First-principles data

According to r2SCAN ΔSCF on r2SCAN+rVV10 geometries, a C atom (bonded to 3 H and N; one of 2 alike) of intact adsorbed SiMe3(NMe2) on dried amorphous SiO2, with strained, exposed Si and 1.4 free OH per nm² (coverage 0.69 per nm²) (remark: not checked against measurements; one small patch, and a learned potential made the glass; the surface is metastable, as it has a lower form) has a XPS chemical shift of C 1s with respect to C bonded to 3 H and one N in gaseous (dimethylamino)trimethylsilane of 0.77 eV, an initial-state contribution to the C 1s core-level shift relative to C bonded to 3 H and N in gas-phase SiMe3(NMe2) of 1.60 eV and a ΔBE_FS(C 1s) (final-state term, vs C bonded to 3 H and N in gas-phase Me3SiNMe2) of -0.83 eV.